{"formula": "Sc3BTl", "sg": "No. 221", "xc": "LDA", "density of states within about 0.2 eV of the Fermi level [states/eV per atom]": 0.877, "shear modulus (Hill average) [GPa]": 58.20, "Young's modulus (Hill average) [GPa]": 142.5, "elastic constant C11 [GPa]": 173.1, "elastic constant C12 [GPa]": 42.61, "elastic constant C44 [GPa]": 53.92}